Calculated properties

FePb (P6/mmm) / DFT (PBEsol) / cell volume per atom 19.1 Å3/atom
Ca₂MgCrO₆ (I4/m) / HSE06 hybrid DFT (remark: without LO-TO splitting) / highest optical phonon frequency at Γ 820 cm⁻¹
Cd4S2SeTe (C2/m) / PET-OMat-S (machine-learned potential) / formation energy from the elements -0.42 eV per atom
YHSeS (Pm) / vdW-DF3-opt1 / directionally averaged hole effective mass (harmonic mean) 0.549 m_0 / G_VRH 17.23 GPa / Young's modulus (Voigt–Reuss–Hill average) 43.11 GPa / highest phonon frequency at q = 0 for the cell used in the calculation 2502 cm⁻¹ / ν_VRH 0.251